Crystal & Space group & Functional & Result \\
\hline
ZnGa2Te3S & P1 & r²SCAN+rVV10 & energy above the convex hull 29 meV atom⁻¹; energy of cohesion 3.15 eV per atom; mass per unit volume 5.31 g/cm³; ΔH$_f$ (incl. SOC) -0.524 eV per atom \\
monoclinic C$_6$H$_8$N$_2$ & P2$_1$/c & r²SCAN+rVV10 & 2p-projected electron count per C site in the occupied bands 2.9; DOS-weighted average of E − E$_{VBM}$ over occupied C 2p states -5.07 eV; 1s-projected electron count per H site in the occupied bands 0.7; DOS-weighted average of E − E$_{VBM}$ over occupied H 1s states -5.46 eV; 2p-projected electron count per N site in the occupied bands 3.6; DOS-weighted average of E − E$_{VBM}$ over occupied N 2p states -3.79 eV \\
tetragonal La$_2$Rh$_2$GeSi & P4mm & r2SCAN & real permittivity ε′ at 633 nm 5.0; absorptive part ε$_2$ of the complex permittivity for 633 nm light 14 \\
hexagonal SrFe$_3$Si$_2$ & P6$_3$/mmc & r2SCAN & imaginary dielectric function ε$_2$ (interband only) at 3 eV 9.4; imaginary dielectric function ε$_2$ (interband only) at 5 eV 5.4 \\
tetragonal CaLa$_2$Rh$_4$As$_3$ & P-4m2 & r2SCAN & plasma frequency 1.79 eV; RMS Fermi velocity 3.00 ×10⁵ m/s; product of resistivity and mean free path 48.9 ×10⁻¹⁶ Ω m²; smallest principal plasma frequency 1.72 eV; Drude plasma energy (maximum over directions) 1.93 eV; best-axis ρλ 47.5 ×10⁻¹⁶ Ω m² \\
tetragonal KFe$_2$S$_2$ & I4/mmm & r2SCAN & energy separation to the next valence band of the same spin 0.68 eV \\
tetragonal V$_2$NiRu & P4/mmm & r2SCAN & average V Bader charge 0.95 e; average Ni Bader charge -0.78 e; average Ru Bader charge -1.12 e \\
tetragonal Mg$_{30}$NiCoO$_{32}$ & P4/mmm & r²SCAN+U & net magnetization 0.02 μB per atom \\
tetragonal SrMg$_6$Ag$_2$ & P4/mmm & r2SCAN & real permittivity ε′ at 633 nm -20; absorptive part ε$_2$ of the complex permittivity for 633 nm light 13 \\
orthorhombic Ba$_6$Au$_2$P & Pnnm & r2SCAN & 5p-projected electron count per Ba site in the occupied bands 6.0; barycentre of the filled part of the Ba 5p band referenced to the Fermi energy -14.50 eV; 5d-projected electron count per Au site in the occupied bands 9.9; barycentre of the filled part of the Au 5d band referenced to the Fermi energy -4.75 eV; 3p-projected electron count per P site in the occupied bands 5.1; barycentre of the filled part of the P 3p band referenced to the Fermi energy -2.03 eV \\
tetragonal Rb$_3$MnF$_5$ & I4/mcm & r²SCAN+U & energy above the convex hull 84 meV atom⁻¹; mass per unit volume 3.84 g/cm³ \\
Tl2SnAs2Se6 & P-3 & r²SCAN with spin–orbit coupling & SOC-induced valence-band spin splitting 0.00 meV; linear spin-splitting coefficient for holes 0.00 eV Å; spin-orbit-induced spin splitting in the conduction band 0.00 meV; conduction-band spin-splitting coefficient α 0.00 eV Å \\
6H-perovskite Ba$_3$LaRu$_2$O$_9$ & - & r2SCAN & 5p-projected electron count per Ba site in the occupied bands 5.9; DOS-weighted average of E − E$_{VBM}$ over occupied Ba 5p states -12.30 eV; 5d-projected electron count per La site in the occupied bands 1.3; DOS-weighted average of E − E$_{VBM}$ over occupied La 5d states -3.67 eV; 4f-projected electron count per La site in the occupied bands 0.3; DOS-weighted average of E − E$_{VBM}$ over occupied La 4f states -2.76 eV \\
orthorhombic Y$_2$FeSi & Amm2 & r2SCAN & Bader volume averaged over Y sites 17.6 Å3; Bader volume averaged over Fe sites 25.6 Å3; Bader volume averaged over Si sites 28.4 Å3 \\
rhombohedral Mn$_2$Co$_4$GaSi & R-3m & r2SCAN & magnitude of the Ga quadrupole coupling constant 1.13 MHz; maximum gallium nuclear quadrupole resonance (NQR) frequency 0.567 MHz; electric field gradient V$_{zz}$ at Si -0.41 ×10²¹ V/m²; (V$_{xx}$ − V$_{yy}$)/V$_{zz}$ at the Si site 0.00 \\
tetragonal Al$_2$SbAs & P-4m2 & r²SCAN+rVV10 & E$_{form}$ -0.39 eV per atom \\